1. an adatom of In on free-standing monolayer 2H-MoSe2: HSE (remark: such sites, shapes and spins missed their lab check) height of the In atom above the sheet's outer atomic plane (charge 0) 2.30 Å, Bader charge of the In atom (charge 0) 0.67 e, distance from the In atom to its nearest neighbour, Se (charge -1) 2.93 Å, height of the In atom above the sheet's outer atomic plane (charge -1) 2.24 Å, Bader charge of the In atom (charge -1) 0.61 e